DFT results

## CdZn₄SSe₄ in R3m, +0.75% uniaxial strain parallel to [0001]
PET-OMAD-S (machine-learned potential) results
energy relative to the unstrained cell: 0.375 meV/atom
uniaxial stress, positive in tension: 0.711 GPa

## SiO2 in Cc, -1.2% uniaxial strain along [010]
PET-OMat-S (machine-learned potential) results
energy relative to the unstrained cell: 0.402 meV/atom
uniaxial stress, positive in tension: -0.690 GPa

## GeSiCSn in P3m1, -0.8% uniaxial strain parallel to [11-20]
PET-OMat-S (machine-learned potential) results
energy relative to the unstrained cell: 0.515 meV/atom
uniaxial stress, positive in tension: -1.146 GPa

## gallium aluminum oxide (Ga₃AlO₆) in Cm, sheared by +1.5% between the [100] and [010] axes
GFN1-xTB (tight binding) results
energy relative to the unstrained cell: 0.600 meV/atom
shear stress: 1.164 GPa

## SnGe₂Se₂Te in P3m1, +1.5% uniaxial strain parallel to [11-20]
DFT (PBE) results
energy relative to the unstrained cell: 1.037 meV/atom
uniaxial stress, positive in tension: 0.876 GPa

## α-CuInSe₂, +1.6% equibiaxial strain in (100)
PET-OMat-S (machine-learned potential) results
energy relative to the unstrained cell: 2.133 meV/atom
mean in-plane stress, positive in tension: 0.852 GPa

## In₅P₄As in I-4m2, -0.75% equibiaxial strain in (001)
GFN1-xTB (tight binding) results
energy relative to the unstrained cell: 0.710 meV/atom
mean in-plane stress, positive in tension: -0.556 GPa

## TiV2WN4 in Pmm2, +1.6% biaxial strain in the (001) plane, other dimensions held
PET-OMat-S (machine-learned potential) results
energy relative to the unstrained cell: 12.16 meV/atom
mean in-plane stress, positive in tension: 12.58 GPa

## Tl2Cu2SnS4 in Ibam, +1.2% biaxial strain in the (100) plane
PET-OMat-S (machine-learned potential) results
energy relative to the unstrained cell: 0.618 meV/atom
mean in-plane stress, positive in tension: 0.345 GPa

## Cu-Zr compound CuZr in Pm-3m, under uniaxial strain of +1% in the [110] direction, other dimensions fixed
PET-OMat-S (machine-learned potential) results
energy relative to the unstrained cell: 0.833 meV/atom
uniaxial stress, positive in tension: 1.543 GPa

## wurtzite AlN in P6₃mc, +0.5% equibiaxial strain in (0001)
PET-MAD-S 1.6 (machine-learned potential) results
energy relative to the unstrained cell: 0.711 meV/atom
mean in-plane stress, positive in tension: 2.168 GPa

## Ni₄GeSi₃ in Pm, -1.2% equibiaxial strain in (010)
DFT (PBE) results
remark: doubtful
energy relative to the unstrained cell: 1.661 meV/atom